First-principles data

Ru(0001), with a quarter layer of O in hcp hollows (2×2), I atom (bonded to Ti, and to 3 Ru of the surface; one of 2 alike) of intact adsorbed TiI4, coverage 0.99 per nm² by r2SCAN on r2SCAN+rVV10 geometries (remark: partly dissociated, with a bond stretched by over 18%; at best metastable, as a reacted form is lower; a bond of the surface opens) → Bader charge of I (ground state) -0.25 e, Bader charge of I (with the core hole, counting its charge) 0.04 e, adsorbate's gain of Bader electrons with the core hole (which overstates the charge transfer) 0.82, range of the initial-state I 3d5/2 shifts over the like atoms (highest less lowest) 0.12 eV
adsorbate-free Si(100) with buckled Si-Si dimers in a p(2×2) arrangement, I atom (bonded to Si, and to Si of the surface) of intact adsorbed SiH2I2, coverage 0.85 per nm² by r2SCAN on r2SCAN+rVV10 geometries (remark: at best metastable, as a reacted form is lower) → Bader charge of I (ground state) -0.45 e, Bader charge of I (with the core hole, counting its charge) 0.07 e, adsorbate's gain of Bader electrons with the core hole (which overstates the charge transfer) 0.31